| Compound | System | Theory | Remark | Result |
|---|---|---|---|---|
| clean Si(111)-2×2 with adatoms | reaction SiH3CH3(g) → SiH3* + CH3* (dissociative adsorption; SiH3 goes to the Si rest atom and CH3 to the Si adatom) at an adatom and the nearest rest atom (bare Si and bare Si), 1.54 nm² cell | transition-state theory on rev-vdW-DF2//r²SCAN+rVV10 | r2SCAN+rVV10 missed its lab check on barriers | log10(r/s⁻¹) per free site from the gas at 1 Torr and 400 °C -4.7; log10(r/s⁻¹) per free site from the gas at 1 Torr and 600 °C -3.3; log10(r/s⁻¹) per free site from the gas at 1 Torr and 800 °C -2.3; log10(r/s⁻¹) per free site from the gas at 1 Torr and 1000 °C -1.6; lg(k/s⁻¹) for passage over the barrier from the adsorbed state at 400 °C 1.9; lg(k/s⁻¹) for passage over the barrier from the adsorbed state at 600 °C 3.9 |
| SiO$_2$(101) surface (α-cristobalite) bearing 4.9 OH/nm² as single silanols | reaction O-VOCl2* + H2O → O-VOCl(OH)* + HCl (co-reactant's ligand exchange; following O-H* + VOCl3 → O-VOCl2* + HCl; the grafted V is bonded to one O of the surface), slab model with a 1.63 nm² lateral cell | transition-state theory on rev-vdW-DF2//r²SCAN+rVV10 | r2SCAN+rVV10 missed its lab check on barriers; the products lie above the transition state | log10(rate/s⁻¹) per free site from the gas at 1 Torr, 100 °C 1.3; log10(rate/s⁻¹) per free site from the gas at 1 Torr, 200 °C 1.2; log10(rate/s⁻¹) per free site from the gas at 1 Torr, 300 °C 1.1; log10(rate/s⁻¹) per free site from the gas at 1 Torr, 400 °C 1.0; common logarithm of the rate constant in s⁻¹ for the adsorbed reactant to cross the barrier at 100 °C 4.1; common logarithm of the rate constant in s⁻¹ for the adsorbed reactant to cross the barrier at 200 °C 5.7 |